Crystal, Case, Theory, Result
m-hafnia, "Si substitutional on Hf, defect charge of -2", r2SCAN, distance from Si to O (the 7th nearest O) 2.79 Å; stretching force constant between Si and O (the 7th nearest O) 0.4 eV/Å²
corundum (aluminum oxide), "Si substitutional on O, q = +4, off-site relaxation to a geometry resembling Si_i + neighboring vacancy", HSE06, distance from Si to O (the 2 nearest O among the neighbors of Si and of its starting site) 1.63 Å; stretching force constant between Si and O (the 2 nearest O among the neighbors of Si and of its starting site) 26.5 eV/Å²; distance from Si to Al (the 2 nearest Al among the neighbors of Si and of its starting site) 2.72 Å; stretching force constant between Si and Al (the 2 nearest Al among the neighbors of Si and of its starting site) 3.6 eV/Å²; distance from Si to Al (the 3rd to 4th nearest Al among the neighbors of Si and of its starting site) 2.95 Å; stretching force constant between Si and Al (the 3rd to 4th nearest Al among the neighbors of Si and of its starting site) 3.7 eV/Å²